Simulation summary

Sc2InAlN4 (space group Cm) by DFT-PBE -> computed band gap 1.3 eV
GeSc2SeTe3 (space group R3m, No. 160) by vdW-DF (remark: doubtful: the gap is so narrow that the bands may be crossed or inverted) -> computed smallest direct gap 0.593 eV
Ag3Co3Sn2 (space group P4mm, No. 99) by revPBE (remark: doubtful: it includes the strain energy of another functional's geometry) -> formation energy 0.3 eV/atom
Ti2VCN2 (space group P-3m1), +1.6% uniaxial strain along [0001] by DFT-PBE (remark: doubtful) -> volume 10 Å³/atom